Calculated properties

* ordered Zr<sub>0.25</sub>Ti<sub>0.75</sub>N [Pm-3m, #221]: GFN1-xTB (tight binding) cell volume per atom 9 Å3/atom
* wurtzite ZnS [P63mc]: HSE06@PBE calculated VBM–CBM gap 3.5 eV [experiment: band gap 3.91 eV (2H, 2 K, gap at Gamma)]
* AlB<sub>5</sub>N<sub>6</sub> [P3m1, #156], -1% [1-100] uniaxial strain: DFT (PBE) avg. transverse strain ε<sub>T</sub> 0.128 %
* TaN [P63/mmc], on the lattice of MoN: PET-OMAD-S (machine-learned potential) (remark: without LO-TO splitting) highest phonon wavenumber at q = 0 (without LO–TO splitting) 687 cm-1
* KNaNiF<sub>4</sub> [Fmm2, #42], biaxial ε<sub>∥</sub> = +1%, (110) plane: r2SCAN meta-GGA unit-cell edge length a 5.628 Å, lattice constant b 5.529 Å, lattice constant c 12.53 Å, ρ 3.353 g/cc, average nearest-neighbor distance ⟨d<sub>NN</sub>⟩ 2.120 Å, shortest center-to-vertex distance in the K coordination polyhedron 2.467 Å
* Ca<sub>2</sub>BiNbO<sub>6</sub> [Pmm2, #25]: SevenNet-0 (machine-learned potential) (remark: without LO-TO splitting) highest phonon wavenumber at q = 0 (without LO–TO splitting) 778 cm-1
* Ba<sub>3</sub>ZrSn<sub>2</sub>O<sub>9</sub> [P4/mmm, #123], -0.5% [001] uniaxial strain: DFT (PBEsol) strain energy 0.329 meV per atom, uniaxial stress σ (positive in tension) -1.318 GPa
* ordered Ga<sub>0.5</sub>Al<sub>0.5</sub>Sb [P3m1, #156]: DFT (PBEsol) cell volume per atom 29 Å3/atom
* Co<sub>2</sub>P [Fm-3m, #225]: DFT-LDA density of states within about 0.2 eV of the Fermi energy 0.548 states/eV per atom, mean carrier speed at the Fermi energy 4.804 10⁵ m/s, G<sub>H</sub> 119.2 GPa, Young's modulus (Voigt–Reuss–Hill average) 311.0 GPa, C11 493.7 GPa, C12 152.1 GPa
* ordered Ge<sub>0.4</sub>Si<sub>0.6</sub> [Cm, #8], P = 2 GPa: MACE-MPA-0 (machine-learned potential) cell volume per atom 21 Å3/atom
* Sr [Im-3m]: revPBE density of states within about 0.2 eV of the Fermi energy 1.477 states/eV per atom, mean carrier speed at the Fermi energy 2.709 10⁵ m/s, G<sub>H</sub> 4.60 GPa, Young's modulus (Voigt–Reuss–Hill average) 12.04 GPa, C11 11.51 GPa, C12 10.03 GPa [experiment: Sr (Fm-3m): Young's modulus 15.69 GPa (polycrystal, 298 K); Sr (α (A1), Fm-3m): shear modulus 6.03 GPa (298 K)]
* WVSe<sub>4</sub> [P-6m2, #187], -0.75% [1-100] uniaxial strain: LAK density of states within about 0.2 eV of the Fermi energy 0.089 states/eV per atom, spin polarization around the Fermi energy -43.27 %, maximum local spin moment 1.100 μ_B